Computed values

rSCAN predicts that trigonal SbGa₃N₃As (P3m1, #156) has a density of states N(E) averaged over approximately E_F ± 0.2 eV of 0.220 states/eV per atom. HSEsol gives tetragonal ZnCaGe (P4/nmm, #129) (cell parameters taken from CaZnSn) a density of states N(E) averaged over approximately E_F ± 0.2 eV of 0.147 states/eV per atom. WC predicts that tetragonal Zn₂AuCaSi (I4mm, #107) (under uniaxial strain of -3.6% in the [100] direction) has a density of states N(E) averaged over approximately E_F ± 0.2 eV of 0.341 states/eV per atom. TASK predicts that InGa3Sb2As2 (P3m1) has a density of states N(E) averaged over approximately E_F ± 0.2 eV of 0.015 states/eV per atom. r2SCAN predicts that tetragonal CuAuPtHf (I4̄m2, #119) has a density of states N(E) averaged over approximately E_F ± 0.2 eV of 0.475 states/eV per atom, a Fermi velocity averaged over the Fermi surface of 2.738 10⁵ m/s, a direction-averaged Drude plasma frequency of 2.872 eV, an in-plane Drude plasma frequency of 3.265 eV, an unscreened plasma frequency along c of 1.848 eV and a mean ρ_0 × λ over crystal directions of 24.61 10⁻¹⁶ Ω m². r2SCAN predicts that B19 PdTi (+2.4% isotropic strain within the (100) plane) has a density of states N(E) averaged over approximately E_F ± 0.2 eV of 1.059 states/eV per atom, a Fermi velocity averaged over the Fermi surface of 3.041 10⁵ m/s, a strain energy of 11.46 meV per atom and a mean biaxial stress (tension positive) of 5.000 GPa. GFN1-xTB (tight binding) predicts that rhombohedral Ge₄C (R3m, #160) (+1% isotropic strain within the (0001) plane) has a density of states N(E) averaged over approximately E_F ± 0.2 eV of 0.132 states/eV per atom, a strain energy of 1.690 meV per atom and a mean biaxial stress (tension positive) of 1.341 GPa. PBEsol predicts that Nb2GaSb3 (P-4m2) has a density of states N(E) averaged over approximately E_F ± 0.2 eV of 0.290 states/eV per atom, a Voigt–Reuss–Hill shear modulus of 85.26 GPa, a VRH Young's modulus of 209.0 GPa, an elastic stiffness constant C11 of 213.8 GPa, an elastic stiffness constant C12 of 89.38 GPa and an elastic stiffness constant C13 of 65.94 GPa.